formula; space group; system; method; result
sinoite (N2OSi2); -; cobalt on the silicon site, spin-2 center in the -1 charge state, symmetry close to C1; r2SCAN on HSE06 geometries; "net spin on all the Co atoms 2.94 electrons; net spin on all the N atoms 0.73 electrons; net spin on all the O atoms 0.23 electrons; net spin on all the Si atoms 0.10 electrons"
HfO4Si; I41/amd, No. 141; cobalt on the hafnium site, q = 0, S = 5/2, approximate Cs symmetry; DD-PBE0 on HSE06 geometries; "net spin on all the Co atoms 3.27 electrons; net spin on all the Hf atoms -0.01 electrons; net spin on all the O atoms 1.73 electrons; net spin on all the Si atoms 0.01 electrons"